Within r²SCAN+rVV10, SrRuH8 [P21/m] is found to have a scattering efficiency of the strongest Raman line between 1500 and 3000 cm⁻¹ of 2054.1 10⁻⁹ per cm and steradian.